First-principles data

According to r2SCAN meta-GGA, an O atom (bonded to 1 In and 2 Ga; 3.09 Å from the defect) at interstitial H (charge -1; as H on metal; nearest metals Ga at 1.8 Å, In at 2.0 Å, Zn at 2.3 Å, Ga at 2.9 Å and In at 3.2 Å) in amorphous InGaZnO$_4$ (remark: such values missed their lab check; a learned potential made the glass; usually not the lowest form at this charge; includes a lasting rearrangement of the glass) has a ¹⁷O C_Q of 3.84 MHz and a η$_Q$ of 0.40.

According to HSE06 on r2SCAN geometries, an O atom (neighbours Zn at 1.90 Å (which has 3 O), Ga at 2.02 Å (5 O), Ga at 2.13 Å (5 O), In at 2.19 Å (6 O); 3.63 Å from the defect) at interstitial H (charge -1; as H on metal; nearest metals Ga at 1.6 Å, Ga at 2.4 Å, Zn at 2.4 Å, Ga at 2.8 Å and Zn at 2.9 Å) in amorphous 1:3:2 indium-gallium-zinc oxide (remark: such values missed their lab check; a learned potential made the glass; usually not the lowest form at this charge; includes a lasting rearrangement of the glass; the sign means little, as η is near 1) has a ¹⁷O C_Q of -1.78 MHz and a η$_Q$ of 0.81.

At the LAK on r2SCAN geometries level, an O atom (bonded to 3 In and 1 Ga; 2.99 Å from the defect) at interstitial H (charge +1; as a hydroxyl; nearest metals Ga at 2.3 Å, Ga at 2.5 Å, Ga at 2.5 Å, In at 2.6 Å and Zn at 3.0 Å) in amorphous 2:2:1 indium-gallium-zinc oxide (remark: such values missed their lab check; a learned potential made the glass) shows a ¹⁷O C_Q of -3.43 MHz.

According to LAK on r2SCAN geometries, an O atom (bonded to 1 In, 1 Ga and 1 Zn at 1.88 to 2.11 Å) in amorphous 5:1:3 indium-gallium-zinc oxide (melt-quench model no. 3, without defects) (remark: such values missed their lab check; a learned potential made the glass) has a ¹⁷O C_Q of 5.25 MHz.

According to HSE06 on r2SCAN geometries, an O atom (bonded to 1 In, 1 Ga and 1 Zn; 3.39 Å from the defect) at interstitial H (charge -1; as H on metal; nearest metals Ga at 1.7 Å, Zn at 1.8 Å, Ga at 2.2 Å, Ga at 2.6 Å and In at 3.5 Å) in amorphous 1:3:6 indium-gallium-zinc oxide (remark: such values missed their lab check; a learned potential made the glass; usually not the lowest form at this charge) has a ¹⁷O C_Q of 4.68 MHz.

According to r2SCAN meta-GGA, an O atom (bonded to 2 In and 1 Ga; 3.45 Å from the defect) at an O vacancy holding two H (charge +2; as one H on metal and a hydroxyl; the missing O was bonded to 2 In, 1 Ga and 1 Zn; nearest metals Zn at 2.0 Å, Ga at 2.1 Å, In at 2.5 Å, In at 2.9 Å and Ga at 3.2 Å) in amorphous 1:2:1 indium-gallium-zinc oxide (remark: such values missed their lab check; a learned potential made the glass) has a ¹⁷O C_Q of 4.91 MHz and a η$_Q$ of 0.17.

According to LAK on r2SCAN geometries, an O atom (bonded to 3 In and 1 Ga; 2.71 Å from the defect) at an O vacancy holding two H (charge +2; as one H on metal and a hydroxyl; the missing O was bonded to 2 In, 1 Ga and 1 Zn; nearest metals In at 1.6 Å, Ga at 2.4 Å, In at 2.5 Å, Zn at 2.8 Å and In at 3.7 Å) in amorphous 4:1:1 indium-gallium-zinc oxide (remark: such values missed their lab check; a learned potential made the glass) has a ¹⁷O C_Q of 2.40 MHz.

According to HSE06 on r2SCAN geometries, an O atom (neighbours Ga at 1.85 Å (which has 4 O), In at 2.09 Å (5 O), In at 2.17 Å (5 O); 2.74 Å from the defect) at an O vacancy holding one H (charge -1; as H on metal; the missing O was bonded to 2 In, 1 Ga and 1 Zn; nearest metals In at 1.5 Å, In at 1.8 Å, In at 2.6 Å, In at 2.8 Å and Ga at 3.4 Å) in amorphous 2:3:1 indium-gallium-zinc oxide (remark: such values missed their lab check; a learned potential made the glass; metals trap two of the electrons, and in HSE06 such forms are almost never as stable as charge +1) has a ¹⁷O C_Q of 6.02 MHz and a η$_Q$ of 0.23.

According to HSE06 on r2SCAN geometries, an O atom (bonded to 1 Ga and 2 Zn; 2.97 Å from the defect) (the lower in coupling of 2 such) at an O vacancy holding one H (charge +1; as H on metal; the missing O was bonded to 2 Ga and 2 Zn; nearest metals Zn at 1.8 Å, Zn at 2.0 Å, Ga at 2.5 Å, Zn at 3.0 Å and Ga at 3.0 Å) in a-GaZnO (Ga:Zn = 1:1) (remark: such values missed their lab check; a learned potential made the glass) has a ¹⁷O C_Q of 5.11 MHz.

At the LAK on r2SCAN geometries level, an O atom (bonded to 1 In and 3 Zn at 1.93 to 2.21 Å) in amorphous 5:1:6 indium-gallium-zinc oxide (melt-quench model no. 4, without defects) (remark: such values missed their lab check; a learned potential made the glass) shows a ¹⁷O C_Q of 3.00 MHz.

According to r2SCAN meta-GGA, an O atom (bonded to 2 Ga and 2 Zn at 1.90 to 2.19 Å) in amorphous Ga-Zn oxide (Ga:Zn = 2:1) (defect-free, quenched sample 1) (remark: such values missed their lab check; a learned potential made the glass) has a ¹⁷O C_Q of -3.72 MHz and a η$_Q$ of 0.25.

At the HSE06 on r2SCAN geometries level, an O atom (bonded to 1 In and 2 Ga; 2.87 Å from the defect) at an O vacancy holding one H (charge -1; as H on metal; the missing O was bonded to 3 In and 1 Ga; nearest metals In at 2.0 Å, Ga at 2.1 Å, In at 2.2 Å, In at 2.4 Å and Ga at 3.2 Å) in amorphous In-Ga oxide (In:Ga = 1:1) (remark: such values missed their lab check; a learned potential made the glass; it may ionize in a larger cell; metals trap two of the electrons, and in HSE06 such forms are almost never as stable as charge +1) shows a ¹⁷O C_Q of 4.26 MHz.